Formula	Case	Theory	Remark	IR intensity per cell from the dynamic dipole normal to the surface [km/mol]
α-cristobalite SiO2(101) with 4.9 single silanols per nm²	band of the antisymmetric deformation of CH3 bonded to Si (6 modes per cell) at the reacting site before the step O-SiMe3* + Al2Me6 → O-Al2Me5* + SiMe4 (earlier: SiMe3(NMe2) binds at O-H and loses NMe2 as HNMe2), 1.6 nm² cell	r2SCAN+rVV10	not checked against measurements	12